[PW6B95-D3(BJ)//ωB97X-D3(BJ)] intermediate of the gas-phase ligand exchange RuCp2 + Al(CH3)3 → Ru(CH3)Cp + Al(CH3)2Cp, total spin 0, having both the existing and the new bonds (remark: not checked against measurements): ΔH(298 K) relative to separated reactants = 123.3 kJ mol⁻¹
[HSE06 on r2SCAN geometries] low-density a-InGaZnO4 (ρ = 4.75 g/cm³), O atom (bonded to 1 Ga and 2 Zn; 2.66 Å from the defect) at an O vacancy holding one H (charge +1; as H on metal; the missing O was bonded to 1 In and 3 Zn; nearest metals Zn at 1.9 Å, In at 1.9 Å, Zn at 2.0 Å, Zn at 3.1 Å and Zn at 3.2 Å) (remark: such values missed their lab check; a learned potential made the glass): ¹⁷O quadrupole coupling constant (C_Q) = 5.55 MHz
[PBEsol on rescaled r2SCAN geometries] NiAl (Pm-3m, #221), H bound to the Ni vacancy, H at a site neighboring 1 Ni (remark: not checked against measurements): binding energy Eb between the vacancy and the H interstitial (zero-point vibrations omitted, positive if binding is favourable) = 0.33 eV, H–vacancy binding energy (relative to interstitial H, positive for attraction, with r2SCAN ZPE correction) = 0.33 eV
[LAK] NbO (Pm-3m, #221), geometry optimized at the r²SCAN level: ρλ at constant λ = 11.7 ×10⁻¹⁶ Ω m²